Calculated properties

Crystal, Symmetry, Case, Method, Result
monoclinic Co3O2(BO3), P2/m, -, r²SCAN+U, ρ_calc 5.37 g cm⁻³; energy relative to the most stable decomposition products 28 meV atom⁻¹
monoclinic NaNiF4, P2_1/c, -, r²SCAN+U, mean atomic volume 12 A^3/atom
monoclinic Sr(OH)2·H2O, Pm, compare: structure, LDA against the same structure, "E − E_ref (LDA, ref: lower-energy structure in the trial report) 30 meV atom⁻¹"
Cu3Au-type TiPt3, -, -, PBE, ρ_calc 17.09 g cm⁻³; energy relative to the most stable decomposition products -78 meV atom⁻¹; cohesive energy 6.33 eV atom⁻¹; N(E_F) 0.28 per eV per atom
SrSc2ThO6, I-42m, -, r²SCAN, mean atomic volume 13 A^3/atom
CsSnF5, P4/mmm, -, r²SCAN+rVV10, net magnetic moment μ 0.0 μB per atom
orthorhombic VCoB3, Cmcm, -, PBE, shear modulus G 207 GPa; E 502 GPa
orthorhombic Ca2CdAsP, Cmc2_1, "gap: HSE06, wavelength: 589, thickness: 500", "r²SCAN with independent particles and HSE06's gap, where absorption reaches 1 per μm", threshold energy hν for an absorption coefficient of 1 per micron 2.00 eV